Crystal; Symmetry; Functional; Interband part of Im ε(ω) at a photon energy of 0.5 eV; Interband part of Im ε(ω) at a photon energy of 0.75 eV; Interband part of Im ε(ω) at a photon energy of 1 eV; Interband part of Im ε(ω) at a photon energy of 1.25 eV; Interband part of Im ε(ω) at a photon energy of 1.5 eV; Interband part of Im ε(ω) at a photon energy of 2 eV
Ni₂BiTe₃; P3̄m1; r²SCAN+rVV10; 87; 52; 45; 30; 25; 20